First-principles data

amorphous SiO2 with 1.4 × 10¹⁴ free OH groups/cm², etch step (*O)2SiF2 + HF(g) + H2O(g) → (*O)SiF3 + *OH + H2O(g) (HF breaking the Si-O back bond, with H2O as the proton's relay; once the site has reacted with 1 HF), Si center, neighbors before reaction F (1.58 Å), F (1.58 Å), O (1.59 Å) and O (1.61 Å), scission of the 1.61 Å bond, 1.45 nm² cell; transition-state theory on rev-vdW-DF2//r2SCAN+rVV10 (remark: r2SCAN+rVV10 missed its lab check on barriers; one patch of a glass that a learned potential made; one site of one small amorphous model; the surface is metastable, as it has a lower form); log10 of the forward rate constant (s⁻¹) at 25 °C, starting from the adsorbed reactant: -5.6; log10 of the forward rate constant (s⁻¹) at 250 °C, starting from the adsorbed reactant: 1.5; log10 of the forward rate constant (s⁻¹) at 600 °C, starting from the adsorbed reactant: 5.2